Simulation summary

Compound & Symmetry & Functional & Formation enthalpy [eV/atom] \\
\hline
HfZr2SnO8 & I-4 & DFT-PBEsol & -3.06 \\